Ni3Pt4RuSi4 in No. 6 | SevenNet-0 (machine-learned potential) (remark: without LO-TO splitting) | ω_max(Γ): 392 cm⁻¹
LiICl2 in No. 194 | DFT-PBEsol (remark: without LO-TO splitting) | ω_max(Γ): 299 cm⁻¹